compound & space group & case & method & remark & result \\
\hline
Sc2LaAlO6 & R3, rhombohedral & - & MACE-MPA-0 (machine-learned potential) & - & min. optical phonon freq. at Γ (imag. as negative) 79.78 cm-1 \\
Sn5Ge7 & C2 & +3% biaxial strain in the (010) plane, other dimensions held & DFT (r2SCAN) & - & E_strain 13.56 meV per atom; average of the two in-plane principal stresses (tension taken as positive) 2.883 GPa \\
InAlTe3 & P63/mmc, hexagonal & - & DFT (PBE) & - & mean atomic volume 32.5 Å³/atom \\
AlB3N3P & Pmm2, orthorhombic & - & PBE+D3(BJ) & - & incompressibility 104 GPa \\
PdNi3 & Fm-3m & at 6 GPa & PET-OMat-S (machine-learned potential) & - & mean atomic volume 11.7 Å³/atom \\
rutile SnO2 & P42/mnm, tetragonal & +1% uniaxial deformation along [001] & DFT (PBEsol) & - & min. optical phonon freq. at Γ (imag. as negative) 105.6 cm-1 \\
SnSSe & - & sheet, +0.75% uniaxial strain in its plane, at right angles to a shortest lattice vector & PW91 & - & calculated VBM–CBM gap 0.92 eV \\
ScAlN2 & P4/mmm, tetragonal & +1.6% biaxial strain parallel to (100), zero out-of-plane strain & PBE+D2 & - & E_strain 8.199 meV per atom; average of the two in-plane principal stresses (tension taken as positive) 8.146 GPa \\
GaB3P4 & Amm2, orthorhombic & Imm2 site ordering & HSE06@PBE & - & calculated VBM–CBM gap 0.94 eV \\
Ru2Ni2SiGe3 & Pm, monoclinic & - & PET-OMat-S (machine-learned potential) & without LO-TO splitting & highest Γ-point phonon frequency 369 cm-1 \\
Al5InSb6 & P31m, trigonal & (0001) biaxial strain, ε = -1% & HSE06@PBE & - & calculated VBM–CBM gap 1.45 eV \\
Ba2SbI & P4/mmm, tetragonal & (001) biaxial strain, ε = +1.6% & revPBE+D3(BJ) & - & min. optical phonon freq. at Γ (imag. as negative) 33.09 cm-1 \\